First-principles data

When the point defect V_Al (q = 0) in tetragonal Ta-Cu-Al compound TaCu₂Al [#123] (32-atom supercell) is calculated with DFT (PBEsol), the density of states N(E) averaged over approximately EF ± 0.4 eV is 0.557 states/eV per atom.
We ran r²SCAN+D3(BJ) on Bi2Ti2O7 [C2/m] (remark: doubtful: it relaxed to a cell whose proportions differ from the given one's by over 8%) and found that its V/N is 14.0 Å^3/atom.
We ran HSE06 hybrid DFT on the point defect V_Pt (q = 0) in cubic Zr-Pt-In compound Zr₆PtIn [#200] (32-atom supercell) and found that its density of states N(E) averaged over approximately EF ± 0.4 eV is 0.826 states/eV per atom.
We ran HSE06 hybrid DFT on orthorhombic As2 Au3 Ba6 P1 [#71] and found that its calculated E_gap is 0.97 eV.
When triclinic Mg-Ag-Pd-Al compound Mg₂Ag₃PdAl₄ [#1] is calculated with AM05, the density of states N(E) averaged over approximately EF ± 0.4 eV is 0.281 states/eV per atom.
We ran r2SCAN meta-GGA on a (010)-oriented surface of orthorhombic BaVS₃ (thickness t = 11.4 Å) (remark: doubtful: this method may have relaxed the cell to another structure than the given one) and found that its surface energy is 0.35 J/m2.
When the point defect V_Sr (q = 0) in cubic LiSr₂RuO₆ (lithium strontium ruthenium oxide) [#225] (40-atom supercell, referenced to the pure elements) is calculated with r2SCAN meta-GGA, the E_f is 8.55 eV.
When the point defect Fe_Mn in orthorhombic La1 Mn2 N1 Si1 [#63] (substituted fraction x = 1/12) is calculated with MACE-MPA-0 (machine-learned potential) (remark: not the ground state), the substitutional energy is 0.13 eV.
We ran r2SCAN meta-GGA on tetragonal Zr-Ga-Cd compound Zr₅GaCd₂ [#140] and found that its formation energy is -0.23 eV/atom.
When a (101)-oriented surface of tetragonal V-Mo-Mn compound V₅MoMn₄ [#123] (thickness t = 8.5 Å) is calculated with MACE-MPA-0 (machine-learned potential), the surface energy is 3.05 J/m2.
We ran r2SCAN meta-GGA on the point defect Re_Ge in tetragonal MnGaGe (manganese gallium germanide) [#129] (substituted fraction x = 1/8) and found that its density of states N(E) averaged over approximately EF ± 0.4 eV is 0.439 states/eV per atom, its electron spin polarization in an energy window around EF is -19.47 %, its net μ_spin per cell is 24.81 μB and its maximum site-projected spin moment is 3.483 μB.
We ran HSE06 hybrid DFT on the point defect Cᵢ (q = 0) in cubic Ta-Ir compound TaIr₇ [#225] (32-site supercell, μ_Ta at the Ta-rich limit) (remark: doubtful: it includes the strain energy of another functional's geometry) and found that its E_f is 1.88 eV.
We ran r2SCAN meta-GGA on Ba8Ir4CuAu3 [R3m] (remark: doubtful) and found that its formation energy is -0.33 eV/atom.
We ran PET-OMat-S (machine-learned potential) on monoclinic Ag5 Au3 Ca2 In4 Mg2 [#8] and found that its formation energy is -0.34 eV/atom.
When Mg2Al3GaO8 [Cm] is calculated with DFT (PBEsol), the V/N is 9.7 Å^3/atom.
When a (100)-oriented surface of orthorhombic Al2 In3 N2 P3 [#44] (thickness t = 5.6 Å) is calculated with HSE06 hybrid DFT, the mean distance to the closest neighbouring atom is 2.204 angstrom, the height difference between the highest and lowest nuclei in the film is 4.569 angstrom and the min. internuclear distance is 1.862 angstrom.